Simulation summary

hexagonal Ba3C3IrN3 (space group No. 176) was studied in r2SCAN, where its effective electron mass mn* in the direction of lowest mass equals 0.50 m_0, its electron effective mass in the heaviest direction equals 1.48 m_0, its energy of the next band above the CBM at the same k-point, relative to the CBM equals 0.66 eV, its smallest splitting between the lowest and next conduction bands near the conduction band minimum equals 0.58 eV, its magnitude of the exchange splitting of the conduction band edge equals 0.00 eV and its effective hole mass mh* along the direction of smallest mass equals 0.86 m_0.

hexagonal MgMoN2 (space group No. 194) was studied in r2SCAN, where its effective electron mass mn* in the direction of lowest mass equals 0.43 m_0, its energy of the next band above the CBM at the same k-point, relative to the CBM equals 0.00 eV, its smallest splitting between the lowest and next conduction bands near the conduction band minimum equals 0.00 eV, its magnitude of the exchange splitting of the conduction band edge equals 0.00 eV, its effective hole mass mh* along the direction of smallest mass equals 0.34 m_0 and its effective hole mass mh* along the direction of largest mass equals 1.11 m_0.

Within r2SCAN+rVV10, LaY3S6 (space group P21/m) is found to have an effective electron mass mn* in the direction of lowest mass of 0.45 m_0, an electron effective mass in the heaviest direction of 1.42 m_0, an energy of the next band above the CBM at the same k-point, relative to the CBM of 0.95 eV, a smallest splitting between the lowest and next conduction bands near the conduction band minimum of 0.61 eV, a magnitude of the exchange splitting of the conduction band edge of 0.00 eV and an effective hole mass mh* along the direction of smallest mass of 0.35 m_0.

Within r2SCAN, B20 RuGe (space group P213) is found to have an effective electron mass mn* in the direction of lowest mass of 2.00 m_0, an electron effective mass in the heaviest direction of 2.00 m_0, an energy of the next band above the CBM at the same k-point, relative to the CBM of 0.48 eV, a smallest splitting between the lowest and next conduction bands near the conduction band minimum of 0.00 eV, a magnitude of the exchange splitting of the conduction band edge of 0.00 eV and an effective hole mass mh* along the direction of smallest mass of 1.97 m_0.

Within r2SCAN, tetragonal AgInTe4Zn2 (space group No. 121) is found to have an effective electron mass mn* in the direction of lowest mass of 0.10 m_0, an electron effective mass in the heaviest direction of 0.11 m_0, an energy of the next band above the CBM at the same k-point, relative to the CBM of 1.36 eV, a smallest splitting between the lowest and next conduction bands near the conduction band minimum of 1.26 eV, a magnitude of the exchange splitting of the conduction band edge of 0.00 eV and an effective hole mass mh* along the direction of smallest mass of 0.48 m_0.

orthorhombic ClO2SbSr (space group No. 63) was studied in r2SCAN+rVV10, where its effective electron mass mn* in the direction of lowest mass equals 0.55 m_0, its electron effective mass in the heaviest direction equals 1.24 m_0, its energy of the next band above the CBM at the same k-point, relative to the CBM equals 1.12 eV, its smallest splitting between the lowest and next conduction bands near the conduction band minimum equals 0.82 eV, its magnitude of the exchange splitting of the conduction band edge equals 0.00 eV and its effective hole mass mh* along the direction of smallest mass equals 1.08 m_0.

Within r2SCAN, tetragonal Cs5Te3 (space group No. 87) is found to have an effective electron mass mn* in the direction of lowest mass of 0.17 m_0, an energy of the next band above the CBM at the same k-point, relative to the CBM of 2.65 eV, a smallest splitting between the lowest and next conduction bands near the conduction band minimum of 2.37 eV, a magnitude of the exchange splitting of the conduction band edge of 0.00 eV, an effective hole mass mh* along the direction of smallest mass of 4.93 m_0 and an effective hole mass mh* along the direction of largest mass of 17.45 m_0.

monoclinic Ba2O6TeZn (space group No. 12) was studied in r2SCAN, where its effective electron mass mn* in the direction of lowest mass equals 0.35 m_0, its electron effective mass in the heaviest direction equals 0.61 m_0, its energy of the next band above the CBM at the same k-point, relative to the CBM equals 1.87 eV, its smallest splitting between the lowest and next conduction bands near the conduction band minimum equals 1.75 eV, its magnitude of the exchange splitting of the conduction band edge equals 0.00 eV and its effective hole mass mh* along the direction of smallest mass equals 1.61 m_0.